[HISS] hexagonal lanthana [P-3m1, #164], Sb incorporated on the La sublattice, spin-polarized, total moment 1 μB at charge state +1 and 0 μB at charge state 0 (remark: one charge is never the lowest (negative U); such values missed their lab check): emission FWHM at 0 K for electron capture in charge state +1 = 0.57 eV